{"formula": "SiBrI_ads → SiBr_ads + I_ads on silicon-terminated Mo₅Si₃(110)", "xc": "rev-vdW-DF2", "TS Si···I distance (bond cleavage) [Å]": 2.77, "imaginary frequency of the transition state (magnitude, rigid slab) [1/cm]": 41, "net Bader charge on the adsorbate in the activated complex [e]": -0.31, "ZPE(TS) − ZPE(reactant state) [eV]": -0.01}